DFT results

DFT (PBEsol) predicts that Sr2Ir4InGe3 (P-4m2) (on the lattice of Ca2Ir4InGe3) has a density of electronic states g(E) within roughly 0.2 eV on either side of the Fermi level of 0.442 states/eV per atom.

SCAN gives Pb4CdSeTe4 (I4/mmm) an atomic volume of 32.5 Å^3/atom.

optB88-vdW gives In2PSb (P-4m2) (at 1.5 GPa) an average electron speed at the Fermi level of 9.598 10⁵ m/s.

r2SCAN0 predicts that ZnSiSbP (I2_12_12_1) has a calculated minimum direct band gap of 1.872 eV.

optPBE-vdW predicts that Fe2CoNi3 (P2/m) has an atomic volume of 11.3 Å^3/atom.

DFT (PBEsol) gives HfZr2SiC4 (P3m1) a calculated minimum direct band gap of 0.887 eV.

hybrid DFT (HSE06) gives SrAuPb2Ge (I4mm) a density of electronic states g(E) within roughly 0.2 eV on either side of the Fermi level of 0.323 states/eV per atom.

DFT (PBEsol) gives Li5AgS4 (C2/m) a calculated bandgap energy of 0.17 eV.